According to PBEsol on HSE06 geometries, a Pt substitutional on Ga (Pt_Ga) in zinc-blende AsGa (F-43m) (charge -2, spin 1/2, about Cs symmetry, nucleus: As with 4 Ga at 2.45 to 2.48 Å, 6.26 Å from the atom with the most spin, mean of 2 alike) (remark: the isotropic part lacks core polarization; in a test radical the isotropic part was over 25% off the all-electron value) has an isotropic hyperfine coupling to arsenic-75 of 48.7 MHz and an axial component T of the As-75 hyperfine tensor (A∥ = a_iso + 2T) of 9.86 MHz.